Q: What does HSE06-D3(BJ) on r2SCAN+rVV10 geometries give for a bilayer of α-In2Se3 (fourfold side down) sliding from AbBcA BaAcB to AbBcA CbBaC stacking (bottom-up stacking notation, uppercase anions) (remark: not checked against measurements; a layer's own planes slip at some shifts, so it may keep its form only by symmetry)?
A: The change in the potential step ΔV = V(vacuum above) − V(vacuum below) is -9.1 mV and the switchable 2D sheet polarization (half the size of the change in dipole per area normal to the plane) is 0.040 pC/m.